First-principles data

A C atom (bonded to 3 H and Ga; one of 3 alike) of intact adsorbed GaMe3 on bare GaN(10-10) (coverage 1.01 per nm²) was studied in PBEsol ΔSCF on r²SCAN+rVV10 geometries (remark: not checked against measurements; at best metastable, as a reacted form is lower), where its C 1s BE shift relative to C coordinated to 3 H and one Ga in trimethylgallium (TMG) vapor equals -1.62 eV.

An In atom (bonded to 6 O; 2.44 Å from the defect) at interstitial H (charge -1; as a hydroxyl; nearest metals In at 2.4 Å, In at 2.5 Å, In at 2.7 Å, In at 2.9 Å and In at 2.9 Å) in amorphous In<sub>2</sub>O<sub>3</sub> (a-In<sub>2</sub>O<sub>3</sub>) was studied in LAK on r²SCAN geometries (remark: such values missed their lab check, which had only other elements; a learned potential made the glass; it may ionize in a larger cell; metals trap two of the electrons, and in HSE06 such forms are almost never as stable as charge +1; includes a lasting rearrangement of the glass), where its ¹¹⁵In nuclear quadrupole coupling constant (C_Q) equals 143 MHz.

Within DFT (r2SCAN), O<sub>i</sub>–H<sub>i</sub> in β-gallium oxide (space group C2/m, #12) (net spin moment: 1 μB for charge +2, 0 μB for charge +1) (remark: the pair isn't bound at some charges; this method missed its lab check) is found to have a (+2/+1) CTL above the VBM of 0.06 eV and a (+2/+1) CTL below the CBM of 2.96 eV.

Within DFT (r2SCAN), Ti on Hf's site next to interstitial O in HfO2 (space group Pca21) (charge +2, at a 3-fold site of O, C1 symmetry, local vibrational mode: the 2nd highest of 2, mainly a stretch of O-O) (remark: its lab check passed, but had no case like this) is found to have a harmonic wavenumber ν̃ of 882 1/cm, an ω<sub>harm</sub> (¹⁸O substituted for ¹⁶O at both defect O atoms) of 857 1/cm and a harmonic vibrational frequency with one ¹⁶O atom 1.48 Å from the defect's O replaced by ¹⁸O of 858 1/cm.

vacancy-compensated ZrO<sub>2</sub>:Al (space group P42/nmc, 6.25 at.% Al on a cation basis, 1.56% of O sites empty, dopants successively filling neighboring cation planes ⊥ b of the polar phase) (fully relaxed Zr<sub>30</sub>Al<sub>2</sub>O<sub>63</sub> supercell) was studied in HSE06 on r²SCAN+rVV10 geometries (remark: not checked against measurements), where its highest occupied energy level vs. that of the polar Pca2_1 polymorph, aligned on the anions equals -0.06 eV and its CBM relative to the polar Pca21 phase's CBM, anion-aligned equals 0.29 eV.

Nb impurity in Ta<sub>4</sub>N<sub>5</sub> (tantalum nitride) (space group I4/m, #87) (chemical-potential range limited by precipitation of the pure elements or by vacancies forming spontaneously, without other compounds as competing phases) was studied in RPBE on r²SCAN geometries (remark: not checked against measurements), where its activation energy for interstitial diffusion at equilibrium under Ta-rich conditions, referenced to the most stable site equals 5.72 eV and its activation energy for interstitial diffusion at equilibrium under N-rich conditions, referenced to the most stable site equals 7.49 eV.

Within PBE0-D3(BJ)//ωB97X-D3(BJ), the pre-reaction complex of the gas-phase protolysis ScBr3 + (CH3)2NNH2 → Sc(CH3N(CH3)NH)Br2 + HBr (singlet) (remark: not checked against measurements) is found to have an enthalpy relative to the separated reactants at 298 K of -184.5 kJ/mol.

Si<sub>2</sub>H<sub>6</sub> on NH<sub>2</sub>/H-terminated Si(100)-(2×1), one of each per dimer, with the NH<sub>2</sub> groups all on one side of the dimer row (molecularly adsorbed at 0.85 per nm²) was studied in r²SCAN+rVV10 (remark: not checked against measurements; at best metastable, as a reacted form is lower in r2SCAN+rVV10), where its adsorption energy, defined as E(adsorbate/surface) − E(surface) − E(free adsorbate) equals -0.31 eV.

aqueous-phase scission of the silicon–germanium bond in SiH<sub>2</sub>(GeH<sub>3</sub>)-GeH<sub>3</sub> (a molecular model for SiGe) by the HF<sub>2</sub>⁻ ion (cluster-continuum, 1 added explicit waters, etchant at 1 M, addition–elimination via an adduct) was studied in PBE0-D3(BJ)/SMD//B3LYP-D4 (remark: this method missed its lab check; a lower path may exist; with so few waters the barrier may be far off; ωB97M-V's barriers for Ge and SiGe are far above those from measured etch rates), where its activation free energy at 25 °C (largest rise from the reactants or any earlier minimum) equals 101.7 kJ/mol and its log10 of the Eyring rate constant per bond (s⁻¹) at 25 °C and 1 M etchant equals -5.0.

Mo substituting for one Ti atom in the outermost layer of the Si/Ti-terminated C54-TiSi<sub>2</sub>(131) surface (axis convention a < b < c) was studied in rev-vdW-DF2, where its height of the molybdenum atom over the uppermost atoms of the pristine surface equals -0.29 Å, its Mo offset from the lattice site equals 0.25 Å, its closest molybdenum–silicon contact distance equals 2.49 Å, its closest molybdenum–titanium contact distance equals 2.88 Å, its q<sub>Bader</sub>(Mo) equals 0.09 e and its largest atomic displacement in the host lattice equals 0.15 Å.

a single N adatom on clean InAs(110) was studied in DFT (PBEsol) (remark: the same calculation in r2SCAN+rVV10 missed its lab check on barriers; the adatom is metastable, as it's lower once it enters or rearranges the surface; it may sink or react before it hops), where its activation energy for adatom hopping along the easiest direction equals 0.802 eV.

the gas-phase dissociative ionization e⁻ + SbCl2(NEt2) → SbCl(NEt2)⁺ + Cl + 2 e⁻ was studied in r²SCAN-D4//ωB97X-D3(BJ) (remark: not checked against measurements), where its thermochemical threshold E<sub>th</sub>(0 K) equals 10.06 eV.

The point defect B<sub>N</sub> in boron nitride (space group F-43m, #216) (charge +1, spin 1/2, about Cs symmetry, nucleus: N with 4 B at 1.52 to 1.58 Å, 2.64 Å from the atom with the most spin, mean of 2 alike) was studied in hybrid DFT (HSE06) (remark: the ground state is unsure; the sign means little, as η is near 1), where its ¹⁴N nuclear quadrupole coupling constant equals 0.25 MHz and its η equals 0.91.

Within PBEsol on r²SCAN geometries, an Sb atom occupying an W site in amorphous W<sub>39</sub>Si<sub>23</sub>N<sub>38</sub> (mean of the per-site values) (remark: not checked against measurements; a learned potential made the glass; some hops end in hardly any well; sites were chosen for an easy hop of the host's atom) is found to have a migration barrier into a neighboring W vacancy of 1.32 eV.

The point defect Er<sub>Y</sub> in rhombohedral yttrium oxyfluoride was studied in hybrid DFT (HSE06) (remark: this charge state isn't settled), where its distance between Er and its nearest neighbor O in the +3 charge state equals 2.18 Å, its Δr(Er) from the lattice site, q = +3 equals 0.25 Å, its distance between Er and its nearest neighbor F in the +2 charge state equals 2.15 Å and its Δr(Er) from the lattice site, q = +2 equals 0.23 Å.

Within ωB97X-D3(BJ), the transition state of the gas-phase abstraction Al(CH3CH(CH3)O)(CH3)2 + O → Al(CH3CH(CH3)O)(CH2)(CH3) + OH (on the S = 1 surface) is found to have a magnitude of ν<sub>imag</sub> of 1580 1/cm, a length of the extra aluminum-oxygen bond connecting the two reaction partners of 1.77 Å, a Mayer bond order for the additional inter-reactant Al-O bond of 0.99, a length of the extra carbon-oxygen bond connecting the two reaction partners of 2.38 Å, a Mayer bond order for the additional inter-reactant C-O bond of 0.13 and a Hirshfeld fragment charge (first reactant) of 0.34 e.